Simulation summary

[r²SCAN+D3(BJ)] Mg7HgSe6Te2 (space group Amm2) (remark: doubtful: it includes the strain energy of another functional's geometry): ΔH_f = -1.19 eV atom⁻¹